DFT results

Compound; Space group; Functional; Remark; Total magnetic moment per atom [Bohr magnetons per atom]
Hf2AlN MAX phase; P6_3/mmc; r2SCAN meta-GGA; -; 0.00
NiRhSb6 (nickel rhodium antimonide); C2/m; r2SCAN meta-GGA; -; 0.00
Cs-Au-Pb compound Cs3AuPb4; Pmmn; r2SCAN meta-GGA; -; 0.00
Tb11Ni4In9; Cmmm; r2SCAN meta-GGA; 4f moments left out; 0.00
Pr2InTe (praseodymium indium telluride); R-3m; r2SCAN+rVV10; 4f moments left out; 0.00
Mn-Fe-Al compound Mn2Fe3Al3; Cm; r2SCAN meta-GGA; -; 0.00
Au2In2TeSe3; C2; r2SCAN+rVV10; -; 0.00
Mn-Pt-Cu compound MnPt4Cu3; I4/mmm; r2SCAN meta-GGA; -; 0.00